Within r2SCAN, Os3CoRe4 [Amm2, #38] is found to have a net moment of 0.00 μB/atom.

Fe4MgKAs4 [P4/mmm, #123] was studied in r2SCAN, where its energy of formation equals -0.23 eV/atom.

CsGdS2 [R-3m] was studied in r2SCAN, where its calculated least direct gap equals 2.63 eV.

Within HSE06, CuBiS2 [Cmc2_1, #36] is found to have a calculated band gap of 1.29 eV. In experiments on CuBiS2 (Pnma), the band gap is 1.65 eV (approximate value).

Within r2SCAN+U, LiFe2OF5 [I41md] is found to have an energy of formation of -2.59 eV/atom.

Sr7Co2O10 [Immm] (transition: Néel) was studied in r2SCAN linear response, Monte Carlo, where its Néel temperature by linear response equals 201 K.

Within PBE, Ti2MgB2O2 [R-3m, #166] is found to have a shear modulus of 156 GPa and a Young's modulus of 374 GPa.

BiCa2SrN [P4/mmm, #123] was studied in r2SCAN, where its volume equals 25.1 Å³/atom.

Within PBE, BeH2F4 [I-42d, #122] is found to have a volume of 15.4 Å³/atom.

Li10Cr2N7 [R-3] was studied in r2SCAN, where its volume equals 10.6 Å³/atom.

Within r2SCAN, CoKP [P4/nmm, #129] is found to have a largest atomic moment of 0.48 μB, a magnetisation of 0.00 T, a size of the spin polarisation at Fermi level of 0.0 % and a lead of parallel spins over the best other order of -1 meV per magnetic atom.

KCaMoF5 [Pmmm] was studied in HSE06, where its calculated band gap equals 2.46 eV.

vacancy-ordered double perovskite HfRb2Cl6 [Fm-3m, #225] was studied in r2SCAN, where its electronic permittivity by r2SCAN equals 2.88.

Within PBE, OsRuTiGe [P4/nmm, #129] is found to have a net moment of 0.00 μB/atom.

SiF4 [I-43m, #217] was studied in PBE, where its volume equals 19.6 Å³/atom.

Within r2SCAN+U, TiRbF5 [P2_1, #4] is found to have a density of 3.41 g/cm³.

Bi4AgMn4Li3 [P-4m2, #115] was studied in r2SCAN+rVV10, where its volume equals 23.1 Å³/atom.

Within PBE, AlNiZr [P-62m, #189] is found to have an energy of formation of -0.66 eV/atom.

TiRuO4 [Pbcn] was studied in r2SCAN+U, where its net moment equals 0.00 μB/atom.

Within PBE, ZrO2 [I4/m, #87] is found to have a density of 4.14 g/cm³, an energy above competing phases of 103 meV/atom and a cohesive energy of 7.46 eV/atom. When ZrO2 (P21/c) is measured, the cohesive energy is 7.59 eV per atom (atomization enthalpy at 298 K, from measured heats, thermochemical cycle). When ZrO2 (phase not stated) is measured, the density is 6.1 g/cm³ (structural zirconia ceramic).

Within r2SCAN+U, MnNaCs2Br6 [C2/m, #12] (remark: the magnetic order is undecided) is found to have a net moment of 0.40 μB/atom.

Within r2SCAN, Co3Mn2Sc [R-3m, #166] is found to have a net moment of 1.96 μB/atom.

Within r2SCAN+rVV10, Rb3Zr2Cl9 [P63/mmc] is found to have a volume of 28.0 Å³/atom.

Within r2SCAN, Ba3Li2NaF9 [P6_3/mmc, #194] is found to have an energy of formation of -3.73 eV/atom.

CsBO2 [Cmc2_1, #36] was studied in r2SCAN+rVV10, where its density equals 4.09 g/cm³, its energy above competing phases equals 40 meV/atom and its cohesive energy equals 5.62 eV/atom. Experimentally, CsBO2 (cubic) has a density of 3.7 g/cm³ (approximate).

Within r2SCAN, SnPd2Hf2 [P4/mbm, #127] is found to have a net moment of 0.00 μB/atom.

RhOs2Pa3P3 [P-6m2, #187] was studied in r2SCAN, where its density equals 12.86 g/cm³, its energy above competing phases equals 8 meV/atom, its cohesive energy equals 6.74 eV/atom and its states at Fermi level equals 0.59 per eV per atom.

Within r2SCAN+rVV10, VOBr2 [Immm, #71] is found to have a net moment of 0.00 μB/atom.

Cs6BrCl [Fm-3m, #225] was studied in r2SCAN+rVV10, where its energy of formation equals -0.98 eV/atom.

ThNiSe [P6_3/mmc, #194] was studied in r2SCAN, where its calculated band gap equals 0.00 eV.

Within r2SCAN+rVV10, HgCu2I4 [I-42m, #121] is found to have a density of 6.15 g/cm³, an energy above competing phases of 8 meV/atom and a cohesive energy of 2.36 eV/atom. In the lab, HgCu2I4 (α, F-43m) shows a density of 6.116 g/cm³.

CuBa2O2Br2 [P2_1/m, #11] was studied in r2SCAN+rVV10, where its volume equals 23.6 Å³/atom.